Simulation summary

According to optB88-vdW//rev-vdW-DF2, the reaction AlCl4* → AlCl3* + Cl* on Al/Cu-terminated η2-CuAl(001) (axes b < c < a) (remark: the same calculation in rev-vdW-DF2 missed its lab check) has an activation energy (Ea) relative to the adsorbed reactant state of 0.03 eV.

According to optB88-vdW//rev-vdW-DF2, the reaction Co(acac)2* → Co(acac)* + acac* on Si-terminated CoSi2(111) precovered with 5.4 Cl per nm² (1.49 nm² cell, acac: acetylacetonate) (remark: the same calculation in rev-vdW-DF2 missed its lab check on clean surfaces' barriers; a lower path may have been missed; DFT didn't follow the whole path) has an activation energy (Ea) relative to the adsorbed reactant state of 0.28 eV and an Ea,app (from the gas-phase reactant) of -2.59 eV.

At the rev-vdW-DF2 level, RuCl4(ads) → RuCl3(ads) + Cl(ads) on Ru(0001) at an Al precoverage of 13.8 nm⁻² (supercell area of 1.02 nm²) (remark: this method missed its lab check on clean surfaces' barriers; further bonds break past the saddle) shows an activation energy (Ea) relative to the adsorbed reactant state of 0.36 eV, an Ea,app (from the gas-phase reactant) of -5.48 eV and a ΔEa,app (covered − clean), with gas-phase reference states of 0.43 eV.

According to r2SCAN+rVV10//rev-vdW-DF2, the reaction Ru(tmm)(CO)3* → Ru(CH2C(CH)CH2)(CO)3* + H* on Al-terminated RuAl(100) precovered with 5.0 C2H5 per nm² (1.61 nm² cell, tmm: trimethylenemethane) (remark: the same calculation in rev-vdW-DF2 missed its lab check on clean surfaces' barriers) has an activation energy (Ea) relative to the adsorbed reactant state of 2.49 eV and an Ea,app (from the gas-phase reactant) of 2.07 eV.

At the rev-vdW-DF2 level, the reaction CH3CH* → CH2CH* + H* on Ir(100) (remark: this method missed its lab check) shows an activation energy (Ea) relative to the adsorbed reactant state of 0.57 eV.

According to rev-vdW-DF2, the reaction Cu(Me-amd)* → Cu(CH3NC(CH3)NCH2)* + H* on Al-terminated θ-CuAl2(001) precovered with 2.2 Me-amd per nm² (1.83 nm² cell, Me-amd: N,N'-dimethylacetamidinate) (remark: this method missed its lab check on clean surfaces' barriers; the surface itself rearranges; it may split as it lands; the layer has a lower arrangement that the search missed; the layer rearranges into a higher form than its reference, and a lower one may exist) has an activation energy (Ea) relative to the adsorbed reactant state of 1.95 eV.

According to r2SCAN+rVV10//rev-vdW-DF2, the splitting of H2* into 2 H* on Al-terminated Al3Ti(110) with I precoverage of 8.6 per nm² (supercell area of 1.4 nm²) (remark: the same calculation in rev-vdW-DF2 missed its lab check on clean surfaces' barriers; the surface itself rearranges; the layer rearranges into a lower form than its reference; the layer has a lower arrangement that the search missed; counts from the reactant's rearranged layer; the top may be too high, as its layer is in a higher form than the reactant's; the search may have missed a lower arrangement of the layer; may include a further rebuilding of the surface; a lower path may have been missed; DFT didn't follow the whole path) has an activation energy (Ea) relative to the adsorbed reactant state of 1.33 eV.

At the RPBE//rev-vdW-DF2 level, Mo(NH3)(CO)6* → Mo(CO)6* + NH3* on the Mo/N-terminated β-Mo2N(001) surface (remark: only an estimate, as no saddle converged) shows an activation energy (Ea) relative to the adsorbed reactant state of 0.39 eV.

According to RPBE//rev-vdW-DF2, the reaction HiPr-amd* → iPr-amd* + H* on Ni/Si-terminated NiSi(010) (axes b < a < c) (HiPr-amd: N,N'-diisopropylacetamidine, iPr-amd: N,N'-diisopropylacetamidinate) (remark: may include a sideways shift of the top layer, which this method favours) has an activation energy (Ea) relative to the adsorbed reactant state of 1.27 eV and an Ea,app (from the gas-phase reactant) of 0.93 eV.

According to optB88-vdW//rev-vdW-DF2, the decomposition of adsorbed SiH3N(CH3)2 to adsorbed N(CH3)2 and SiH3 over Co/Si-terminated CoSi(100) with 13.7 preadsorbed silicon atoms per square nanometer (supercell area of 1.17 nm²) (remark: the same calculation in rev-vdW-DF2 missed its lab check on clean surfaces' barriers) has an activation energy (Ea) relative to the adsorbed reactant state of 0.47 eV and an Ea,app (from the gas-phase reactant) of -0.53 eV.

At the r2SCAN+rVV10//rev-vdW-DF2 level, the reaction Ni(CH2CHCH2)2* → Ni(CH2CHCH2)* + CH2CHCH2* on Al/Ni-terminated NiAl(110) precovered with 22.4 Ni per nm² (0.94 nm² cell) (remark: the same calculation in rev-vdW-DF2 missed its lab check on clean surfaces' barriers; the surface itself rearranges; may include the slab's own magnetism; the layer rearranges into a higher form than its reference, and a lower one may exist; an adsorbed state may be short-lived; the barrier may be too high, as the path starts above the reactants' lowest state; the saddle has no imaginary mode on a rigid slab; the saddle is mainly another motion than the bond's breaking) shows an activation energy (Ea) relative to the adsorbed reactant state of 0.42 eV.

At the r2SCAN+rVV10//rev-vdW-DF2 level, the reaction CHCHCHCHCCH* → CHCHCHCH* + CHC* on Hf/N-terminated HfN(100) (remark: the same calculation in rev-vdW-DF2 missed its lab check; a much lower path may exist) shows an activation energy (Ea) relative to the adsorbed reactant state of 1.24 eV.

At the r2SCAN+rVV10//rev-vdW-DF2 level, the reaction NiO(iPr-dad)* → NiO* + iPr-dad* on Ni(111) (iPr-dad: 1,4-diisopropyl-1,4-diazabutadiene) (remark: the same calculation in rev-vdW-DF2 missed its lab check; its magnetic state may differ from rev-vdW-DF2's) shows an activation energy (Ea) relative to the adsorbed reactant state of 0.98 eV.

At the optB88-vdW//rev-vdW-DF2 level, MoO2I2(ads) → MoO2I(ads) + I(ads) on Mo(321) at a Si precoverage of 5.4 nm⁻² (supercell area of 1.11 nm²) (remark: the same calculation in rev-vdW-DF2 missed its lab check on clean surfaces' barriers; it may split as it lands) shows an activation energy (Ea) relative to the adsorbed reactant state of 0.27 eV.

According to rev-vdW-DF2, the reaction NiCp(NO)* → Ni(cyclo[CCHCHCHCH])(NO)* + H* on Ni-terminated δ-Ni2Si(100) (axes b < a < c) precovered with 4.8 I per nm² (supercell area of 1.05 nm²) (remark: this method missed its lab check on clean surfaces' barriers) has an activation energy (Ea) relative to the adsorbed reactant state of 1.34 eV and an Ea,app (from the gas-phase reactant) of -0.08 eV.

At the RPBE//rev-vdW-DF2 level, the TaF4–F bond-breaking step TaF5* → TaF4* + F* on Si-terminated TaSi2(10-12) with 6.5 CH3 nm⁻² preadsorbed (supercell area of 1.53 nm²) (remark: the surface itself rearranges; the layer rearranges into a higher form than its reference, and a lower one may exist; getting through the layer probably has a higher barrier; the reactant is unbound in this method, so this means little) shows an activation energy (Ea) relative to the adsorbed reactant state of 1.41 eV.

At the rev-vdW-DF2 level, the reaction Rh(Me-amd)(CO)2* → Rh(CO)2* + Me-amd* on Rh(111) precovered with 10.2 O per nm² (1.57 nm² cell, Me-amd: N,N'-dimethylacetamidinate) (remark: this method missed its lab check on clean surfaces' barriers; DFT didn't follow the whole path) shows an activation energy (Ea) relative to the adsorbed reactant state of 1.02 eV and an Ea,app (from the gas-phase reactant) of -0.77 eV.

According to rev-vdW-DF2, the reaction CH* → C* + H* on Si-terminated tetragonal WSi2(112) precovered with 4.8 F per nm² (supercell area of 1.24 nm²) (remark: this method missed its lab check on clean surfaces' barriers; the surface itself rearranges) has an activation energy (Ea) relative to the adsorbed reactant state of 1.79 eV, a reverse barrier height, Eb,rev, from products at infinite separation on the surface of 0.65 eV and a ΔEa,app (covered − clean), with gas-phase reference states of -0.03 eV.

At the optB88-vdW//rev-vdW-DF2 level, the reaction Si3H8* → SiH3SiH2* + SiH3* on Si-terminated tetragonal MoSi2(112) precovered with 3.6 (Cp) per nm² (supercell area of 1.65 nm²) (remark: the same calculation in rev-vdW-DF2 missed its lab check on clean surfaces' barriers; the barrier may be too high, as the path starts above the reactants' lowest state; the layer rearranges into a higher form than its reference, and a lower one may exist; the search may have missed a lower arrangement of the layer) shows an activation energy (Ea) relative to the adsorbed reactant state of 1.74 eV and an Ea,app (from the gas-phase reactant) of 1.17 eV.

According to r2SCAN+rVV10//rev-vdW-DF2, the reaction SiH2I2* → SiH2I* + I* on Si-terminated PtSi(011) (axes b < a < c) precovered with 4.4 PF3 per nm² (supercell area of 1.58 nm²) (remark: the same calculation in rev-vdW-DF2 missed its lab check on clean surfaces' barriers; the layer has a lower arrangement that the search missed; the surface itself rearranges; the layer rearranges into a higher form than its reference, and a lower one may exist; the search may have missed a lower arrangement of the layer) has an activation energy (Ea) relative to the adsorbed reactant state of 0.63 eV.

According to r2SCAN+rVV10//rev-vdW-DF2, Si2H6 decomposition (Si2H6* → 2 SiH3*) on Si-terminated (111) C54-TiSi2 predosed with 1.7 C6H6 per nm² (supercell area of 1.82 nm²) (remark: the same calculation in rev-vdW-DF2 missed its lab check on clean surfaces' barriers; an adsorbed state may be short-lived; it may split as it lands; the saddle is mainly another motion than the bond's breaking; further bonds break past the saddle) has an activation energy (Ea) relative to the adsorbed reactant state of 0.12 eV.

According to optB88-vdW//rev-vdW-DF2, the reaction RhCl(CO)2* → RhCl(CO)* + CO* on Si-terminated MnP-type RhSi(011) (axes b < a < c) precovered with 7.6 I per nm² (supercell area of 1.58 nm²) (remark: the same calculation in rev-vdW-DF2 missed its lab check on clean surfaces' barriers; the layer rearranges into a higher form than its reference, and a lower one may exist) has an activation energy (Ea) relative to the adsorbed reactant state of 1.37 eV and an Ea,app (from the gas-phase reactant) of -0.07 eV.

At the rev-vdW-DF2 level, the reaction Al(N(CH3)2)(C2H5)* → Al(N(CH3)2)* + C2H5* on Al-terminated D023-ZrAl3(110) (remark: this method missed its lab check) shows an activation energy (Ea) relative to the adsorbed reactant state of 0.75 eV.

At the optB88-vdW//rev-vdW-DF2 level, cyclo[CCCHCHCHCH]* + * → cyclo[CCCCHCHCH]* + H* on Ti5Si3(0001) (Si/Ti-terminated) (remark: the same calculation in rev-vdW-DF2 missed its lab check; the program warned about an electronic state) shows an activation energy (Ea) relative to the adsorbed reactant state of 1.33 eV.

At the rev-vdW-DF2 level, the reaction Hf(N(CH3)2)3(Cp)* → Hf(CH3NCH2)(N(CH3)2)2(Cp)* + H* on Si-terminated HfSi(210) (axes b < c < a) (remark: this method missed its lab check; DFT didn't follow the whole path) shows an activation energy (Ea) relative to the adsorbed reactant state of 0.81 eV and an Ea,app (from the gas-phase reactant) of -0.80 eV.